Q: What does r2SCAN+rVV10//rev-vdW-DF2 give for *CHNH → *CNH + *H on the Co/Si-terminated CoSi2(110) facet (remark: the same calculation in rev-vdW-DF2 missed its lab check)?
A: The activation barrier relative to the adsorbed reactant is 1.28 eV.

Task: estimate the DFT (PBEsol) result for Ga-doped anatase TiO2 with 1 Ga on the Ti sublattice and 1 Li at interstitial sites per 8 f.u. (energetically preferred among sampled configurations, mechanically free, P222 structure, axes a ≤ b of the anatase parent cell) (remark: the same calculation in r2SCAN+rVV10 missed its lab check).
Answer: soft-mode frequency along the a axis 62 cm^-1, soft-mode wavenumber along b 62 cm^-1, soft-mode frequency along the c axis 76 cm^-1, fractional soft-mode contribution to ε_ion along a 0.10, fraction of the b-axis ionic permittivity due to the soft mode 0.10 and ratio of the soft-mode dielectric strength to the ionic permittivity along c 0.18

Task: estimate the r2SCAN on r2SCAN+rVV10 geometries result for the reaction B-C + H2 → B-H + H-C of one molecule with one B-C bond in amorphous SiBCN with 8 at.% H (Si28B24N54C8H10 model) (single bond of length 1.64 Å chosen for a low saddle-point energy, nearest neighbours 1 N and 2 C for the attacked B, 2 B and 2 Si for the leaving C, angles to the bond at the latter 91°, 117° and 121°) (remark: barely checked against measurements; the glass is a bond-switching model; other bonds change too; this glass's gap and easiest reactions may be those of defects; probably about 0.2 eV too low, to judge by coupled cluster on molecules).
Answer: ΔE‡ (relative to the separated gas molecule and glass) 0.71 eV and activation energy relative to the molecule's lowest-energy state next to the bond 0.77 eV

Q: What does r2SCAN meta-GGA give for an In atom (with a share of the trapped electrons; neighbours O at 2.17, 2.20 and 2.31 Å; nearest metal In at 3.01 Å; 1.66 Å from the defect) at an O vacancy (charge 0; the missing O was bonded to 3 In; nearest metals In at 1.7 Å, In at 2.1 Å, In at 2.4 Å, Ga at 2.9 Å and Ga at 3.5 Å) in amorphous InGaZnO4 (cooled at 3 K/ps) (remark: a learned potential made the glass)?
A: The increase in s-electron count within the atomic sphere relative to the same atom without the defect is 0.23.

Task: estimate the LAK on r2SCAN geometries result for an O atom (bonded to 1 In, 1 Ga and 2 Zn; 3.17 Å from the defect) at an O vacancy holding two H (charge 0; as two H on metals; the missing O was bonded to 1 Ga and 3 Zn; nearest metals Zn at 2.0 Å, Zn at 2.1 Å, Ga at 2.6 Å, Zn at 2.8 Å and Zn at 3.3 Å) in amorphous In-Ga-Zn oxide (In:Ga:Zn = 1:3:6) (remark: such values missed their lab check; a learned potential made the glass).
Answer: electric quadrupole coupling constant C_Q of the O-17 nucleus -2.87 MHz

Task: estimate the r2SCAN on r2SCAN+rVV10 geometries result for a surface Mo atom (bonded to H and 10 Mo, and to C and Al of the adsorbate; 0.1 Å above the adsorbate-free surface's top heavy atom; one of 3 alike) beside intact adsorbed AlEt3 on clean Mo(110) (θ = 0.89 nm⁻²) (remark: at best metastable, as a reacted form is lower).
Answer: initial-state Bader charge of Mo (no core hole) -0.08 e and Q_Bader of Mo (final state, incl. core-hole charge) -0.52 e

Task: estimate the transition-state theory on ωB97M-V//r2SCAN+rVV10 result for the reaction O-H* + Hf(MeCp)2Me(OMe) → O-Hf(MeCp)2Me* + MeOH (Hf(MeCp)2Me(OMe) = methoxo(methyl)bis(methylcyclopentadienyl)hafnium) at a full inhibitor layer of butylphosphonic acid (bound by BuPO3H2 + OH* → PC4H10O3* + H2O; 3.4 per nm²) on amorphous SiO2 with 4.1 OH per 100 Å² of surface (A = 1.45 nm², P = 10 Pa) (remark: not checked against measurements; a higher saddle may lie on the way; a spectator ligand has slipped on or left its metal; an unconfirmed saddle; one patch of a glass that a learned potential made; the separated products may be too high; the slab has a lower form; with estimated vibrations).
Answer: log10 of the net rate per site in s⁻¹ at 150 °C, ignoring competing reactions -30.6, log10 of the net rate per site in s⁻¹ at 250 °C, ignoring competing reactions -25.7 and log10 of the net rate per site in s⁻¹ at 350 °C, ignoring competing reactions -22.3

Q: What does HISS give for H_O in a-InGaO (In:Ga = 3:1) (site average, EF at the conduction-band edge, referenced to ½O2 and ½H2) (remark: a learned potential made the glass; not checked against measurements)?
A: The E_form, charge state +1 is 3.54 eV.

Q: What does LAK on r2SCAN geometries give for the P42/mnm phase of SnO2 containing 1.1×10²¹ tantalum atoms per cm³ in place of 4.17% of its tin atoms (non-SOC calculation, ordered array of neutral impurities, host at its undoped r2SCAN lattice constants) (remark: the same calculation in HSE06 missed its lab check)?
A: The m*_opt (electrons) is 0.427 m0 and the bare free-carrier plasmon energy is 1.93 eV.

Q: What does ωB97M-V//ωB97X-D3(BJ) give for anion dissociation (BHCl2⁻ → BHCl + Cl⁻, gas phase) (remark: not checked against measurements)?
A: The energy change on dissociation at 0 K is 1.86 eV.

Q: What does HISS give for S on O's site in monoclinic HfO2 (space group P21/c) (on the O site with 3 Hf neighbours at a mean 2.08 Å, net spin 0 μB at charge 0 and 1 μB at charge -1)?
A: The mass-weighted lattice relaxation ΔQ between the 0 and -1 charge states is 2.41 amu^½ Å and the maximum displacement of any atom between the q = 0 and q = -1 geometries is 0.18 Å.

Q: What does r2SCAN ΔSCF on HSE06 geometries give for an O atom (bonded to 2 Si at 1.64 to 1.68 Å with an angle of 126°; 2.7 Å from the defect's centre; 1.8 Å into the amorphous SiO2 from the SiO2/HfO2 interface nearest the channel's lower face) at an O vacancy (charge 0; 1.3 Å into the amorphous SiO2 from the Si/SiO2 interface at the channel's lower face) in a stack of HfO2/SiO2/Si(001) (remark: atoms' shifts narrowly missed their lab check; one small model of the interface)?
A: The XPS binding-energy shift of O 1s from the same atom's defect-free value is -0.44 eV.